Computed values

PBE0-D3(BJ)/SMD//B3LYP-D4 with no outer waters predicts that the aqueous equilibrium [Mn(H2O)6]²⁺ + C5H7O2⁻ ⇌ [Mn(C5H7O2)(H2O)4]⁺ + 2 H2O (ligand, in any protonation state: acetylacetonate) (remark: the same calculation in ωB97M-V/SMD missed its lab check; the method's mean absolute error on like measurements is 8.8 log units) has a log10 of the complex formation constant at 25 °C of 13.5.
PBE0-D3(BJ)/SMD//B3LYP-D4 with 12 explicit outer waters predicts that the aqueous conversion of [Au(CH4N2S)(H2O)]⁺ and CH4N2S into [Au(CH4N2S)2]⁺ and H2O (ligand, in any protonation state: thiourea) (remark: the same calculation in ωB97M-V/SMD missed its lab check; the method's mean absolute error on like measurements is 2.2 log units; a structure keeps a stray imaginary mode) has a log10 of the complex formation constant at 25 °C of 11.9.